SrRuO₃(100) [Pnma] on a BiFeO₃(112̄0) [R3c] substrate by r2SCAN+rVV10 -> shortest distance across 1.89 Å
HfTe₃(101̄) [P2₁/m] on an AgScO₂(011̄2) [R3̄m] substrate by r2SCAN+rVV10 -> shortest distance across 2.07 Å, interface dipole 0.47 eV
Im-3m K(110) on R3m MoS2(0001) by r2SCAN+rVV10 -> shortest distance across 3.05 Å, interface dipole -2.30 eV
LaGa₂(0001) [P6/mmm] on an YScO₃(110) [Pnma] substrate by r2SCAN+rVV10 -> shortest distance across 2.31 Å, interface dipole 1.66 eV